When the Li_Ga-Li_Ga associate in monoclinic Ga2O3 (in its lowest form at each charge) is calculated with DFT-r2SCAN (remark: the supercell may bias an open shell's anisotropy; not checked against measurements), the dE_f/dε_∥ ((001) biaxial strain, tension positive, charge state -1, E_F = E_VBM) is -216 meV/% and the strain coefficient of the formation energy for uniaxial stress along [100], tension positive, charge state q = -1, E_F = VBM is -152 meV/%.

We ran DFT-r2SCAN on the H_i-N_O associate in rutile GeO2 (in its lowest form at each charge) (remark: the supercell may bias an open shell's anisotropy; not checked against measurements) and found that its dE_f/dε_∥ ((001) biaxial strain, tension positive, charge state +1, E_F = E_VBM) is -98 meV/%, its strain sensitivity of the defect formation energy under [100] uniaxial tensile stress, signed minimum over orientations (q = +1, Fermi level at VBM) is -67 meV/% and its upper limit over orientations of the formation energy vs. tensile strain slope, uniaxial stress along [100], charge +1, Fermi energy at the valence band edge is 15 meV/%.

When C_La in hexagonal La2O3 (in its lowest form at each charge) is calculated with DFT-r2SCAN (remark: the same atoms are lower as another defect; the supercell may bias an open shell's anisotropy; not checked against measurements), the dE_f/dε_∥ ((001) biaxial strain, tension positive, charge state -3, E_F = E_VBM) is -265 meV/%, the strain sensitivity of the defect formation energy under [100] uniaxial tensile stress, signed minimum over orientations (q = -3, Fermi level at VBM) is -91 meV/% and the upper limit over orientations of the formation energy vs. tensile strain slope, uniaxial stress along [100], charge -3, Fermi energy at the valence band edge is -18 meV/%.

We ran DD-r²SCAN on V_Si in beta-Si3N4 (space group No. 176) (in its lowest form at each charge) (remark: the supercell may bias an open shell's anisotropy; not checked against measurements) and found that its rate of change of formation energy with (001) in-plane biaxial tensile strain at charge 0 is 83 meV/%, its lowest slope of formation energy vs. tensile strain among defect orientations, uniaxial stress along [100], charge 0 is -25 meV/% and its maximum ∂E_form/∂ε over orientations, uniaxial tension along [100] with lateral relaxation, charge state 0 is 116 meV/%.

When Sc_Mg in MgO (space group No. 225) (in its lowest form at each charge) is calculated with DD-r²SCAN (remark: the supercell may bias an open shell's anisotropy; not checked against measurements), the min. slope of formation energy vs. (001) biaxial tensile strain across orientational variants of the defect, charge 0 is -134 meV/%, the maximum dE_f/dε over defect orientations for biaxial tensile strain in the (001) plane, charge state 0 is -89 meV/%, the lowest slope of formation energy vs. tensile strain among defect orientations, uniaxial stress along [110], charge 0 is -63 meV/% and the maximum ∂E_form/∂ε over orientations, uniaxial tension along [110] with lateral relaxation, charge state 0 is -42 meV/%.

We ran DFT-r2SCAN on Tc_In in bixbyite In2O3 (in its lowest form at each charge) (remark: the supercell may bias an open shell's anisotropy; not checked against measurements) and found that its biaxial strain coefficient of the defect formation energy ((001) plane, tensile positive), lowest value over all orientations, charge state +2, Fermi energy at the valence-band edge is 27 meV/%, its upper bound over defect orientations of the formation energy change per unit tensile biaxial strain in the (001) plane, charge +2, Fermi level at VBM is 41 meV/%, its strain sensitivity of the defect formation energy under [110] uniaxial tensile stress, signed minimum over orientations (q = +2, Fermi level at VBM) is 7 meV/% and its upper limit over orientations of the formation energy vs. tensile strain slope, uniaxial stress along [110], charge +2, Fermi energy at the valence band edge is 14 meV/%.

We ran DD-r²SCAN on Au on Al's site in α-Al2O3 (space group R-3c) (in its lowest form at each charge) (remark: the supercell may bias an open shell's anisotropy; not checked against measurements) and found that its dE_f/dε_∥ ((001) biaxial strain, tension positive, charge state -1, E_F = E_VBM) is -492 meV/%, its strain sensitivity of the defect formation energy under [100] uniaxial tensile stress, signed minimum over orientations (q = -1, Fermi level at VBM) is -207 meV/% and its upper limit over orientations of the formation energy vs. tensile strain slope, uniaxial stress along [100], charge -1, Fermi energy at the valence band edge is -142 meV/%.

We ran DD-r²SCAN on Au_i in α-quartz SiO2 (space group No. 154) (in its lowest form at each charge) (remark: the supercell may bias an open shell's anisotropy; not checked against measurements) and found that its dE_f/dε_∥ ((001) biaxial strain, tension positive, charge state +2, E_F = E_VBM) is -51 meV/%, its strain sensitivity of the defect formation energy under [100] uniaxial tensile stress, signed minimum over orientations (q = +2, Fermi level at VBM) is -42 meV/% and its upper limit over orientations of the formation energy vs. tensile strain slope, uniaxial stress along [100], charge +2, Fermi energy at the valence band edge is 17 meV/%.

When the Ti_Hf-F_O associate in ferroelectric orthorhombic HfO2 (in its lowest form at each charge) is calculated with DD-r²SCAN (remark: the supercell may bias an open shell's anisotropy; not checked against measurements), the dE_f/dε_∥ ((001) biaxial strain, tension positive, charge state -1, E_F = E_VBM) is -28 meV/% and the strain coefficient of the formation energy for uniaxial stress along [100], tension positive, charge state q = -1, E_F = VBM is 15 meV/%.

We ran DFT-HSE06 on the N_O-F_O associate in InGaZnO4 (space group No. 10) (with its cations ordered, in its lowest form at each charge) (remark: the supercell may bias an open shell's anisotropy; not checked against measurements) and found that its dE_f/dε_∥ ((001) biaxial strain, tension positive, charge state +1, E_F = E_VBM) is 50 meV/% and its strain coefficient of the formation energy for uniaxial stress along [100], tension positive, charge state q = +1, E_F = VBM is 10 meV/%.

When the V_O-Cl_O associate in monoclinic ZrO2 (space group No. 14) (in its lowest form at each charge) is calculated with DFT-r2SCAN (remark: the supercell may bias an open shell's anisotropy; not checked against measurements), the dE_f/dε_∥ ((001) biaxial strain, tension positive, charge state +2, E_F = E_VBM) is -147 meV/% and the strain coefficient of the formation energy for uniaxial stress along [100], tension positive, charge state q = +2, E_F = VBM is 38 meV/%.

When Ag_Sn in rutile SnO2 (in its lowest form at each charge) is calculated with DD-r²SCAN (remark: the supercell may bias an open shell's anisotropy; not checked against measurements), the rate of change of formation energy with (001) in-plane biaxial tensile strain at charge 0 is 59 meV/% and the slope of defect formation energy vs. axial tensile strain, uniaxial stress in the [100] direction, q = 0 is 12 meV/%.

We ran DFT-HSE06 on vanadium substituting for Ti in anatase TiO2 (in its lowest form at each charge) (remark: the supercell may bias an open shell's anisotropy; not checked against measurements) and found that its dE_f/dε_∥ ((001) biaxial strain, tension positive, charge state -1, E_F = E_VBM) is -97 meV/%, its strain sensitivity of the defect formation energy under [100] uniaxial tensile stress, signed minimum over orientations (q = -1, Fermi level at VBM) is -58 meV/% and its upper limit over orientations of the formation energy vs. tensile strain slope, uniaxial stress along [100], charge -1, Fermi energy at the valence band edge is -18 meV/%.

We ran DFT-r2SCAN on Rh_Hf in HfZrO4 (space group No. 7) (an ordered alloy, in its lowest form at each charge) (remark: the supercell may bias an open shell's anisotropy; not checked against measurements) and found that its dE_f/dε_∥ ((001) biaxial strain, tension positive, charge state +1, E_F = E_VBM) is -13 meV/% and its strain coefficient of the formation energy for uniaxial stress along [100], tension positive, charge state q = +1, E_F = VBM is -72 meV/%.

We ran DFT-HSE06 on P on Si's site next to a vacancy of Si in HfSiO4 (space group I41/amd) (in its lowest form at each charge) (remark: the supercell may bias an open shell's anisotropy; not checked against measurements) and found that its rate of change of formation energy with (001) in-plane biaxial tensile strain at charge 0 is -117 meV/%, its lowest slope of formation energy vs. tensile strain among defect orientations, uniaxial stress along [100], charge 0 is -65 meV/% and its maximum ∂E_form/∂ε over orientations, uniaxial tension along [100] with lateral relaxation, charge state 0 is -46 meV/%.